Formula  System  Functional  Remark  Result
C on O's site with added H near the interface of amorphous SiO2 on amorphous InGaZnO4 (model 2)  6.6 Å into the amorphous InGaZnO4 from interface 1  HISS  one site in one model; includes a wider rearrangement of the stack; not checked against measurements  detachment energy of hydrogen as a free atom, with the charge state staying at +2 2.38 eV; detachment energy of hydrogen as a free atom, with the charge state staying at +1 2.98 eV
H-decorated N dangling bond with two Si neighbours near the interface of Si3N4 on the polar surfaces of Al0.25Ga0.75N  5.3 Å into the amorphous Si3N4 from interface 1, the metal face, (0001), of Al0.25Ga0.75N against Si3N4  HSE06  one site in one model; a lower structure may be missing; a form with H as a separate proton is probably lower; not checked against measurements  detachment energy of hydrogen as a free atom, with the charge state staying at 0 4.45 eV; energy gain upon attaching an isolated hydrogen atom with the electron chemical potential at the VBM of Al0.25Ga0.75N 2.46 eV